## hexagonal Gd2O3 (P-3m1), neutral H interstitial, 30-atom cell
PBEsol results
largest shift of a host atom: 0.200 Å

## orthorhombic SiGe (Imm2), (100) slab, H-passivated thin film, t = 5.9 Å
PBEsol results
ionization potential: 4.70 eV

## monoclinic In4AlGaSe3S3 (Cm)
PBE+D3(BJ) results
electron effective mass: 0.30 m_e

## InGaSe2 (P-3m1), sheet, 3 layers
HSE06@PBE results
computed smallest direct gap: 1.513 eV

## tetragonal CuSnO2 (P4mm), Au(Cu), 1 in every 8 substituted
PET-OMat-S (machine-learned potential) results
remark: doubtful: it includes the strain energy of another functional's geometry
substitution energy: 1.39 eV

## monoclinic K3TaNb2O9 (Cm), N(O) (site 6 of 6), doped with 11.1% nitrogen
HSEsol results
computed gap between filled and empty levels: 0.000 eV
net spin moment of the cell: 1 μB
largest spin moment on one atom: 0.593 μB

## trigonal HgZnS2 (P3m1), Cl(S) (site 1 of 6), 1 in every 18 substituted
r²SCAN+rVV10 results
substitution energy: 0.02 eV

## rhombohedral Mg4AlSb (R-3m), (11-20) slab, 9.4 Å thick film
LDA results
work function: 3.84 eV

## HfO2 (Pbca)
PBEsol results
computed widest gap near the Fermi level: 4.199 eV
computed gap between filled and empty levels: 4.199 eV
experiment: HfO2 (phase not stated): band gap 5.5 eV (bulk)

## rhombohedral Fe4Te3S5 (R3)
PBEsol results
remark: doubtful: it includes the strain energy of another functional's geometry
formation energy: -0.39 eV/atom

## orthorhombic TiNbGe4 (F222)
LDA results
remark: doubtful: it includes the strain energy of another functional's geometry
formation energy: -0.48 eV/atom

## WSBr (F-43m), (001) surface, 15.1 Å film
LDA results
electron affinity: 4.38 eV